Computed values

crystal; space group; method; result
TlNiMo2O8; No. 164; r²SCAN+U; "field gradient Vzz (Mo) 6.85 ×10²¹ V/m²; field gradient's asymmetry (Mo) 0.03; quadrupole coupling size (Mo) 3.64 MHz; highest NQR line (Mo) 1.09 MHz"
LaZn4Ga3; No. 123; r2SCAN meta-GGA; "field gradient Vzz (La) 5.95 ×10²¹ V/m²; field gradient's asymmetry (La) 0.00; quadrupole coupling size (La) 29.6 MHz; highest NQR line (La) 6.35 MHz; field gradient Vzz (Zn) -2.14 ×10²¹ V/m²; field gradient's asymmetry (Zn) 0.19"